high-pressure δ-vanadium(V) oxide; PBEsol; E_form: -2.31 eV atom⁻¹; vs observed: V2O5 (Pmmn): formation enthalpy = -1561.5 kJ/mol
TiNbO4 (Pmma, no. 51); PBEsol; electronic DOS in a window of about ±0.4 eV centered on the Fermi energy: 0.547 states/eV per atom; degree of spin polarisation around E_F: 15.74 %; highest spin moment of any atom: 0.139 μB
LaNi2O4 (C2/c, no. 15), substitutional Y on the La site, 1 of 4 replaced; N12; net spin magnetic moment per cell: 4 μB; highest spin moment of any atom: 0.410 μB
CsReF6 (11-20) (R-3, no. 148), film thickness 8.0 Å; HISS; conduction band minimum below the vacuum level: 5.20 eV
NaGaSe2 (I-42d, no. 122); SOGGA; harmonic mean of the directional hole effective masses: 0.433 m0; elastic stiffness coefficient c11: 66.84 GPa; elastic stiffness coefficient c12: 26.08 GPa; elastic stiffness coefficient c13: 25.76 GPa; elastic stiffness coefficient c33: 23.61 GPa; elastic stiffness coefficient c44: 15.84 GPa
MnAl2Ge (0 0 1) (Cmcm, no. 63), film thickness 11.8 Å; HSE06; net magnetic moment μ: 0.58 μB/atom
Ag2HgGeSTe3 (Cm, no. 8); PBEsol; volume per atom: 28.7 Å³/atom
B1 hafnium carbide, substitutional Sb on the Hf site, 1 of 16 replaced; r²SCAN; substitutional energy: 6.89 eV